We ran r²SCAN on the 3d core orbital of palladium in In2LaPd in Cmcm (reference: palladium, in space group 225) and found that its electron binding energy with the Fermi level taken as zero is 336.47 eV, its XPS binding energy shift is 1.39 eV, its initial-state core-level shift is 0.74 eV and its final-state contribution to the core-level shift is 0.65 eV.
When the 3d5/2 core orbital of niobium in cubic columbium carbide is calculated with HSE, the electron binding energy with the Fermi level taken as zero is 203.00 eV.
We ran r²SCAN on the Sb 3d core level of AgSbTe2 in R-3m (reference: antimony, in space group 166) and found that its electron binding energy with the Fermi level taken as zero is 528.41 eV, its XPS binding energy shift is 0.21 eV, its initial-state core-level shift is 0.27 eV and its final-state contribution to the core-level shift is -0.06 eV.
When the 2p3/2 core orbital of magnesium in Ga2MgSc2 in P4/mbm is calculated with HSE, the electron binding energy with the Fermi level taken as zero is 49.06 eV.
We ran r²SCAN on the Ni 2p core level of Ni7PdSi8 in P-1 (reference: NiAl, in space group 221) and found that its electron binding energy with the Fermi level taken as zero is 853.56 eV, its XPS binding energy shift is 0.76 eV, its initial-state core-level shift is 0.73 eV and its final-state contribution to the core-level shift is 0.03 eV.
We ran r²SCAN on the 3d core orbital of tin in Ni3Sn4 in C2/m (reference: white tin, in space group 141) and found that its electron binding energy with the Fermi level taken as zero is 484.90 eV, its XPS binding energy shift is 0.00 eV, its initial-state core-level shift is -0.14 eV and its final-state contribution to the core-level shift is 0.14 eV.
We ran HSE on the 1s core orbital of nitrogen in CNTa2 in P4/mmm and found that its electron binding energy with the Fermi level taken as zero is 398.00 eV.
When the 2p3/2 core orbital of sulfur in zirconium monosulfide in P4/nmm is calculated with HSE, the electron binding energy with the Fermi level taken as zero is 162.78 eV.